Computed values

Compound, Case, Method, Remark, Result
underdense amorphous InGaZnO4 of density 4.75 g/cm³, "O atom (bonded to 1 In, 1 Ga and 2 Zn; 3.34 Å from the defect) at an O vacancy holding one H (charge -1; as H on metal; the missing O was bonded to 1 Ga and 2 Zn; nearest metals Ga at 1.8 Å, Zn at 2.3 Å, Zn at 2.7 Å, In at 3.1 Å and Ga at 3.8 Å)", LAK on r2SCAN geometries, "such values missed their lab check; a learned potential made the glass; metals trap two of the electrons, and in HSE06 such forms are almost never as stable as charge +1", quadrupole coupling C_Q of ¹⁷O 2.66 MHz
an isolated pair of neutral Nb and I atoms, "lowest electronic state found, relative to the separate atoms", scalar-relativistic LDA, not checked against measurements, interaction energy (1.4 Å apart) 53.55 eV; interaction energy (1.5 Å apart) 34.81 eV; interaction energy (1.6 Å apart) 21.92 eV; interaction energy (1.8 Å apart) 7.212 eV; interaction energy (2 Å apart) 0.515 eV; interaction energy (2.2 Å apart) -2.624 eV
the reaction 1/2 [RhCl3]2(g) + 4 AlI3(g) → RhAl(s) + 3 AlClI2(g) + 3 I2(g), -, ωB97M(2) with measured sublimation enthalpies and rev-vdW-DF2's formation energy of the solid, the same calculation in ωB97M-V missed its lab check, reaction enthalpy at 298 K -1.16 eV
MoO(OH)F2* + H* → MoOF2* + H2O* on Mo(110), -, RPBE//rev-vdW-DF2, "the saddle is only one stage's, and another may be higher; DFT didn't follow the whole path", activation barrier from the separately adsorbed reactants 1.65 eV